DFT results

With r2SCAN, we obtain for an In atom (with a share of the trapped electrons; neighbours O at 2.06, 2.13, 2.25 and 2.27 Å; nearest metal Zn at 3.18 Å; 1.96 Å from the defect) at an O vacancy with one H 3.2 Å away (charge -1; as H on metal; the missing O was bonded to 1 In, 1 Ga and 1 Zn; the metals nearest to the vacant site are In at 1.7 Å, In at 2.0 Å, In at 2.3 Å, Zn at 2.3 Å and Zn at 3.7 Å) in amorphous In-Ga-Zn-O (In:Ga:Zn = 5:1:6) (remark: a learned potential made the glass; the structure isn't a minimum in HSE06; metals trap two of the electrons, and in HSE06 such forms are almost never as stable as charge +1) a defect-induced increase in the s-electron population of the atom's sphere of 0.06.

Calculations on a neutral Sb atom on Si's site in bromine-covered silicon (001) 2×1 surface (2.36 nm² surface cell) with HSE06-D3(BJ)//r²SCAN+rVV10 (remark: r2SCAN+rVV10 missed its lab check; its electronic state is in doubt) yield a sixth-layer segregation energy, referenced to the ninth layer, negative if favourable of 0.00 eV and a ΔE_seg(9→1), site Br lost to the gas phase as ½ Br2, negative = favourable of 0.08 eV.

Calculations on the reaction Ru(dmpd)2* + O* → Ru(dmpd)* + CH3C(CH2)CHC(CH2)(CH3)O* on Ru(10-15) precovered with 5.9 O per nm² (1.69 nm² cell, dmpd: 2,4-dimethylpentadienyl) with RPBE//rev-vdW-DF2 (remark: the layer rearranges into a higher form than its reference, and a lower one may exist; the search may have missed a lower arrangement of the layer; DFT didn't follow the whole path; it binds differently on the clean surface; the clean surface's cell may differ in width; the clean surface's value is doubtful) yield a transition-state destabilization relative to the clean surface, both energies referenced to the gas (positive = less stable) of 1.99 eV.

Calculations on a vacancy of C next to interstitial H in C (Fd-3m) (charge -3) with r2SCAN (remark: such values missed their lab check; one k-point can split like atoms by about 0.3 eV) yield an initial-state ΔBE(C 1s) vs. defect-free crystal (single atom at r = 1.4 Å from defect center) of -4.23 eV, an initial-state C 1s core-level binding energy shift relative to the pristine crystal, averaged over 2 atoms at 1.8 Å from the defect center (lower value of 2 inequivalent site types at that distance) of -5.96 eV, an initial-state C 1s core-level shift (CLS, binding-energy scale) from pristine bulk for one atom in the shell 1.8 Å from the defect center, higher in value of the shell's 2 site classes of -5.84 eV, an initial-state chemical shift of the C 1s binding energy with respect to the defect-free host, averaged over 3 atoms located 2.3 Å from the center of the defect of -2.37 eV, an initial-state chemical shift of the C 1s binding energy with respect to the defect-free host, averaged over 5 atoms located 2.5 Å from the center of the defect of -2.75 eV and an initial-state chemical shift of the C 1s binding energy with respect to the defect-free host, averaged over 3 atoms located 2.7 Å from the center of the defect of -2.81 eV.